According to r²SCAN, AuKCl2 in No. 166 has a volume of 38 Å³/atom.
According to r²SCAN, Al4CuIr2Pt in No. 99 has a volume of 14 Å³/atom.